Within PET-MAD-S 1.6 (machine-learned potential), Rb4SSe [R-3m] is found to have a Hill-averaged shear modulus G$_{H}$ of 7.22 GPa, a VRH-averaged elastic modulus E of 18.83 GPa, an elastic stiffness constant C$_{11}$ of 25.18 GPa, an elastic stiffness constant C$_{12}$ of 10.94 GPa, an elastic stiffness constant C$_{13}$ of 11.96 GPa and an elastic stiffness constant C$_{33}$ of 24.47 GPa. Within PET-OMat-S (machine-learned potential), the potassium actinium chloride KAcCl$_{4}$ [P4/mmm] is found to have a Hill-averaged shear modulus G$_{H}$ of 12.05 GPa, a VRH-averaged elastic modulus E of 31.25 GPa, an elastic stiffness constant C$_{11}$ of 53.00 GPa, an elastic stiffness constant C$_{12}$ of 26.26 GPa, an elastic stiffness constant C$_{13}$ of 11.87 GPa and an elastic stiffness constant C$_{33}$ of 35.01 GPa. Sc$_{6}$Se$_{2}$Te$_{3}$S [C2] was studied in PET-OMAD-S (machine-learned potential), where its Hill-averaged shear modulus G$_{H}$ equals 40.75 GPa, its VRH-averaged elastic modulus E equals 103.3 GPa, its max. Γ phonon freq. (computed cell) equals 370.0 cm⁻¹, its mixing energy relative to Sc$_{3}$SeS$_{2}$ and Sc$_{3}$SeTe$_{2}$ in the Immm structure equals 3.447 meV/atom, its ν$_{VRH}$ equals 0.268 and its isotropic aggregate V$_{P}$ equals 4.880 km s⁻¹. Sr$_{2}$Au$_{4}$ZnAl$_{3}$ intermetallic [P-4m2] was studied in PET-OMat-S (machine-learned potential), where its Hill-averaged shear modulus G$_{H}$ equals 16.25 GPa, its VRH-averaged elastic modulus E equals 45.18 GPa, its elastic stiffness constant C$_{11}$ equals 96.16 GPa, its elastic stiffness constant C$_{12}$ equals 38.80 GPa, its elastic stiffness constant C$_{13}$ equals 67.47 GPa and its elastic stiffness constant C$_{33}$ equals 87.63 GPa.